When a silicon dopant on a hafnium site complexed with a lanthanum dopant on a hafnium site (Si_Hf–La_Hf) in monoclinic HfO2 (space group P21/c) is calculated with HSE06 (remark: some electrons of La_Hf–Si_Hf(-3) may be the host's own), the (−1/−3) charge transition level above the VBM is 5.24 eV and the (−1/−3) charge transition level below the CBM is 0.45 eV.
We ran HSE06 on O vacancy in alpha-quartz GeO2 (space group P3121) (remark: at or just beyond a band edge in HSE06) and found that its (0/−1) charge transition level above the VBM is 5.76 eV and its (0/−1) charge transition level below the CBM is -0.29 eV.